First-principles data

Compound	Symmetry	Method	Density ρ [g/cm3]	Energy above the convex hull of competing phases [meV atom⁻¹]
Ba2UTiO6	I4/mmm	r2SCAN+U	7.27	-28